First-principles data

r2SCAN meta-GGA gives a substitutional Te impurity at the Bi site in tetragonal Al5Sb4Bi (space group I-4m2, No. 119) (1 out of 5) (remark: doubtful: it includes the strain energy of another functional's geometry) a ΔE_sub of 0.17 eV. DFT (PBE) predicts that the (010) face of orthorhombic Cd3SSeTe (space group Imm2, No. 44) (8.9 Å slab) has an average distance from each atom to its closest neighbor of 2.616 angstrom, a height difference between the highest and lowest nuclei in the film of 7.216 angstrom and a shortest interatomic contact of 2.506 angstrom. DFT (PBE) gives a neutral Nb monovacancy in trigonal Ta2NbC3 (space group P-3m1, No. 164) (cell size N_atoms = 24) a density of states within about 0.4 eV of the Fermi energy of 0.272 states/eV per atom. B3LYP predicts that a substitutional P impurity at the O site (site 1 of 2) in trigonal disodium peroxide (NaO) (space group P31m, No. 157) (1 out of 18) has a calculated widest band gap in the vicinity of the Fermi level of 1.492 eV, a calculated E_gap (HOMO-LUMO) of 0.000 eV, a net magnetic moment of the simulation cell (spin only) of 1 Bohr magnetons and a maximum atom-resolved spin moment of 0.300 Bohr magnetons. r2SCAN meta-GGA gives a substitutional Al impurity at the Zn site (site 1 of 2) in orthorhombic Pt3Zn3Sn2 (space group Pmm2, No. 25) (Al doping level: 8.33%) a density of states within about 0.4 eV of the Fermi energy of 0.290 states/eV per atom. GLLB-SC gives the (110) surface of zinc-blende GaN (space group F-43m) (9.5 Å film) a calculated VBM–CBM gap of 3.26 eV. Experimentally, bulk GaN (β, F-43m) has a band gap of 3.23 eV (300 K, direct). r2SCAN meta-GGA gives the (110) face of cubic Na2PtH6 (space group Fm-3m, No. 225) (10.2 Å slab) a height difference between the highest and lowest nuclei in the film of 9.934 angstrom and a shortest interatomic contact of 1.626 angstrom. DFT (PBE) gives trigonal InBPSb (space group P3m1, No. 156) a volume of 22.3 A^3/atom. DFT (PBE) predicts that a substitutional As impurity at the Ge site (next to 1 Pb and 3 Si) in trigonal PbSi2Ge3 (space group P3m1, No. 156) (biaxial ε_∥ = +0.75% in (0001) ({111} in cubic indices), 1/12 substitution) has a lattice parameter a of 4.157 angstrom, a c lattice constant of 10.32 angstrom, an average of the 4 shortest interatomic distances from the doping site of 2.632 angstrom and a per-atom volume change ΔV/V_0 of 0.235 %. HSEsol gives a neutral Ge monovacancy in beta-trigermanium tetranitride (space group P6_3/m, No. 176) (cell size N_atoms = 42) a calculated E_gap (HOMO-LUMO) of 1.576 eV, a net magnetic moment of the simulation cell (spin only) of 4 Bohr magnetons and a maximum atom-resolved spin moment of 0.638 Bohr magnetons. optB88-vdW predicts that the (10-10) face of trigonal Ga3AlIn2N6 (space group P31m, No. 157) (4.9 Å slab) has an E_vac − E_CBM of 4.53 eV. DFT (PBEsol) predicts that a neutral Mg monovacancy (site 3 of 3) in orthorhombic Mg5ZnS6 (space group Cmmm, No. 65) (cell size N_atoms = 24) (remark: doubtful) has a net magnetic moment of the simulation cell (spin only) of 0.369 Bohr magnetons and a maximum atom-resolved spin moment of 0.044 Bohr magnetons.